Computed values

## Mg3MoN4 (C2/m), (100) surface, 9.0 Å film
TASK results
ionization potential: 4.7 eV

## ordered Hg0.5Zn0.5S0.5Se0.5 (010) (Pm), 6.0 Å thick film
LDA results
ionization potential: 6.0 eV

## SrMgGe (001) (Pnma), 4.2 Å thick film
r²SCAN+D3(BJ) results
ionization potential: 2.3 eV

## NaLuSe2 (11-20) (R-3m), 6.0 Å thick film
r²SCAN results
ionization potential: 4.7 eV

## AgAuAl2O4 (11-20) (P-6m2), 5.8 Å thick film
vdW-DF-C09 results
ionization potential: 4.9 eV

## NaAgCdSe2 (11-20) (P3m1), 8.7 Å thick film
rMS-RPBEl results
ionization potential: 4.9 eV

## alpha-ZrNCl, 2D sheet, 3 layers thick
rVV10 results
ionization potential: 6.6 eV

## CsIBr2 (11-20) (R-3m), 12.8 Å thick film
vdW-DF3-opt1 results
ionization potential: 5.9 eV

## Rb2CdO2 (001) (Pbcn), 9.4 Å thick film
PBEsol+D3 results
ionization potential: 2.9 eV

## KGeF3 (100) (P21/m), 13.5 Å thick film
r²SCAN results
ionization potential: 5.4 eV

## ordered In0.2Ga0.4Al0.4P (010) (Cm), 7.8 Å thick film
r²SCAN results
ionization potential: 5.8 eV

## Pb2CdSe3 (10-10) (P-3m1), 14.6 Å thick film
HSE12 results
ionization potential: 5.3 eV

## ordered InAs0.5Sb0.5 (110) (I-42d), 8.9 Å thick film
r²SCAN results
ionization potential: 5.0 eV

## CaHI, strontium-for-calcium substitution (Sr_Ca) in a sheet, with 12.5% strontium
SCAN results
ionization potential: 6.8 eV

## Sr2NF (001) (Fd-3m), 10.6 Å thick film
HSE06 results
ionization potential: 2.9 eV

## KNOF2 (100) (Pnma), 3.4 Å thick film
r²SCAN results
ionization potential: 6.8 eV

## Ag2SnS2Se (100) (Cmc21), 12.2 Å thick film
LDA results
ionization potential: 5.5 eV

## Sr3Cu2O5 (010) (Immm), 7.8 Å thick film
HSE06 results
ionization potential: 4.1 eV

## Sc2Te3 (11-20) (R-3), 10.6 Å thick film
r²SCAN results
ionization potential: 5.7 eV

## KCuH2 (110) (C2/m), 12.5 Å thick film
HISS results
ionization potential: 4.1 eV

## Ba2MgF6 (100) (I4/mmm), 8.0 Å thick film
WC results
ionization potential: 7.0 eV

## HfSeHBr (R3m), 2D sheet, 1L
rVV10 results
remark: doubtful
ionization potential: 6.2 eV

## GaAl2As3 (Pmn21), (100) surface, 4.0 Å film
r²SCAN results
ionization potential: 5.8 eV

## CaThI6 (C2/m), 2D sheet, 2 layers thick
HISS+SOC results
ionization potential: 7.3 eV